SevenNet-0 (machine-learned potential) gives the neutral Se vacancy in Nb2Pt3S8Se2 in P-3m1 (45-atom supercell, elemental reference states) (remark: doubtful: it includes the strain energy of another functional's geometry) a formation energy of 0.58 eV.

DFT-r2SCAN gives neutral Co on the Ir site in iron iridium cobalt silicide Fe4IrCoSi2 in P-4m2 (32-atom supercell, elemental reference states) a formation energy of 0.26 eV.

rVV10 predicts that neutral Te on the Mo site (3-fold site) in Mo3VS4Te4 in Imm2 (24-atom supercell, elemental reference states) has a formation energy of 4.47 eV.

DFT-PBEsol gives the neutral Sn vacancy in intermetallic Pd4Cu3Sn2 in C2/m (36-atom supercell, elemental reference states) (remark: doubtful) a formation energy of 2.49 eV.

OFR2 predicts that neutral interstitial B in intermetallic CaPt2 in P63/mmc (Pt-rich limit, 36-atom supercell) (remark: doubtful: it includes the strain energy of another functional's geometry) has a formation energy of 0.81 eV.

MACE-MPA-0+D3(BJ) (machine-learned potential) gives the neutral Sc vacancy (4-fold site) in scandium iodide Sc2I3 in C2/m (Sc-rich limit, 30-atom supercell) a formation energy of 1.97 eV.

DFT-PBEsol gives the neutral O vacancy (5-fold site) in calcium indium oxide Ca6InO8 in Fm-3m (30-atom supercell, elemental reference states) a formation energy of 0.71 eV.

DFT-r2SCAN gives the neutral Se vacancy (4-fold site) in chromium selenide Cr3Se4 in P-1 (Cr-rich limit, 28-atom supercell) (remark: doubtful: it includes the strain energy of another functional's geometry) a formation energy of 0.79 eV.

PET-OMat-S (machine-learned potential) predicts that the neutral Sc vacancy in scandium iridium indium oxide Sc2IrInO8 in Cmmm (24-atom supercell, elemental reference states) has a formation energy of 12.32 eV.

AM05 predicts that neutral Ag on the Sb site in silver bismuth antimonide Ag4BiSb in F-43m (48-atom supercell, elemental reference states) (remark: doubtful: it includes the strain energy of another functional's geometry) has a formation energy of 0.03 eV.

revTPSS gives a neutral Mg-on-Ag antisite in Mg4RhPd2Ag in R-3m (32-atom cell, from the pure elements) (remark: doubtful: it includes the strain energy of another functional's geometry) a formation energy of 0.49 eV.

OFR2 predicts that a neutral Te-on-Hf antisite (11-fold site) in Hf6PtTe2 in P31m (27-atom cell, from the pure elements) (remark: doubtful: it includes the strain energy of another functional's geometry) has a formation energy of 0.86 eV.